1. unsupported (011) nanosheet comprising 8 cationic layers of orthorhombic Pca21-ZrO2, polar along c, 1 × (2 N in place of 3 O) on each face of the 38 Å² cell: one-shot HSE06 on r2SCAN+rVV10 orbitals and geometries (remark: not checked against measurements; includes the effect of the field from its faces' net charge; it may have no barrier to the lower form; rough, as the bare film leaves this phase; only metastable) formation energy from the clean slab per 2 N substituted for 3 O (NH3 consumed, H2O released, negative if exothermic) 4.791 eV